DFT results

| Crystal | Case | Functional | Remark | Adsorption energy (negative if bound) [eV] |
|---|---|---|---|---|
| RuO₄ adsorption complex on OH-covered amorphous SiO₂, with 4.1 OH groups/nm² | coverage 0.69 per nm², intact | rev-vdW-DF2//r2SCAN+rVV10 | the same calculation in r2SCAN+rVV10 missed its lab check; one small patch, and a learned potential made the glass; the surface is metastable, as it has a lower form | -0.50 |